Zr2AtBr5 in Amm2; r²SCAN shifted to the HSE06 gap + spin-orbit coupling; refractive index at long wavelengths: 2.91; electronic permittivity: 8.49; refractive index at 589 nm: 1.66; birefringence at long wavelengths: 1.997; birefringence at 589 nm: 1.212; onset of direct absorption at 1 per μm: 1.02 eV
KSb2Cl7 in P-1; r²SCAN+rVV10 shifted to the HSE06 gap; refractive index at long wavelengths: 1.97; electronic permittivity: 3.88; refractive index at 589 nm: 2.04; birefringence at long wavelengths: 0.073; birefringence at 589 nm: 0.087; Abbe number: 19
Al2CS in I-42d, no. 122; r²SCAN shifted to the HSE06 gap; refractive index at long wavelengths: 2.42; electronic permittivity: 5.85; refractive index at 589 nm: 2.52; birefringence at long wavelengths: 0.057; birefringence at 589 nm: 0.066; onset of direct absorption at 1 per μm: 3.70 eV
rock salt AlN; r²SCAN shifted to the HSE06 gap; refractive index at long wavelengths: 2.12; electronic permittivity: 4.48; refractive index at 589 nm: 2.14; Abbe number: 59; onset of direct absorption at 1 per μm: 7.28 eV; calculated onset above band gap: 1.20 eV [experiment: AlN (P63mc): refractive index 2.1, electronic permittivity 4.6]